C10H8BrS8 (C2/c, no. 15) by r²SCAN+rVV10 => C 2p orbital occupancy per atom 3.0, H 1s orbital occupancy per atom 0.6, DOS-weighted average of E − EF over occupied H 1s states -6.41 eV, S 3p orbital occupancy per atom 3.9, Br 4p orbital occupancy per atom 5.7, DOS-weighted average of E − EF over occupied Br 4p states -1.23 eV
KCu2VSe4 (Ama2, no. 40) by r²SCAN => stiffness matrix element C11 39.2 GPa, stiffness matrix element C12 13.9 GPa, stiffness matrix element C13 11.1 GPa, stiffness matrix element C22 33.0 GPa, stiffness matrix element C23 15.2 GPa, stiffness matrix element C33 70.9 GPa
PuOsB4 (Pbam) by r²SCAN => bulk modulus 243 GPa
Ni2ZnAl (Fm-3m) by r²SCAN => bare Drude plasma energy 7.19 eV, lowest plasmon energy ħω_pl 16.28 eV, −ε1/ε2 at 633 nm 0.56, solar energy absorption of an opaque layer 36 %, visible light transmittance of a 10 nm film 43 %, interband ε2 averaged over 800–2500 nm 6.8
Y5Cu4Zn (P4/mmm, no. 123) by r²SCAN => shortest Y–Cu bond length 2.99 Å, shortest Y–Zn bond length 3.07 Å
CaZnVF6 (P-31c, no. 163) by r²SCAN+U => stiffness matrix element C11 129 GPa, stiffness matrix element C12 73.1 GPa, stiffness matrix element C13 67.6 GPa, stiffness matrix element C33 84.6 GPa, stiffness matrix element C44 44.0 GPa, stiffness matrix element C15 6.6 GPa
CeIrSi2 (Cmcm) by r²SCAN => log-log slope of magnetic moment versus volume 3.09, bulk modulus of elasticity 125 GPa
ScUCl6 (C2/m, no. 12) by r²SCAN+rVV10 => hole density-of-states effective mass 28 m_0, 300 K effective density of valence-band states NV 3.7e+21 cm^-3, splitting between the top valence band and the next same-spin band 0.00 eV
Fr4OBr2 (I4/mmm) by r²SCAN+rVV10 => O 2p orbital occupancy per atom 5.5, occupied O 2p band centre relative to the VBM -0.78 eV, Br 4p orbital occupancy per atom 5.8, occupied Br 4p band centre relative to the VBM -3.97 eV
TlNpBr6 (R-3, no. 148) by r²SCAN+rVV10 => in-plane (ab) hole effective mass 1.6 m_0, hole effective mass along [001] 1.6 m_0
Ba3MnTa4O15 (P4/mbm) by HSE06 => computed Eg 2.19 eV
Cs2CoBr4Cl2 (Immm) by r²SCAN+U+rVV10 => formation energy per atom -1.20 eV/atom
Rh5Zn4Ge (P4/mmm) by r²SCAN => plasma frequency 5.21 eV, RMS Fermi velocity 6.59 ×10⁵ m/s, bulk resistivity × electron mean free path 12.5 ×10⁻¹⁶ Ω m², lowest plasma frequency ωp 3.81 eV, largest principal plasma frequency 5.78 eV, product of bulk resistivity and mean free path (ρ0λ) along the optimal axis 10.0 ×10⁻¹⁶ Ω m²
Sc2InGa2 (P4/mbm, no. 127) by r²SCAN => lightness (L*) 76, CIELAB a* -2, b* value -1, CIELAB chroma C* 2
Zr6RuRh5 (Cmmm) by r²SCAN => abs. cross section per particle volume (small sphere in water, 400–700 nm) 16 μm²/μm³, abs. cross section per particle volume (small sphere in water, 700–1350 nm) 6.6 μm²/μm³
CuAu7Ga2Sb2 (I4/mmm, no. 139) by r²SCAN => mean atomic volume 20.7 A^3/atom